{"compound": "Ca5As5P3", "space_group": "Cm", "method": "rev-vdW-DF2", "remark": "doubtful: it includes the strain energy of another functional's geometry", "formation energy referenced to the C2/m phases of Ca5P8 and Ca5As8 [meV atom⁻¹]": -8.376}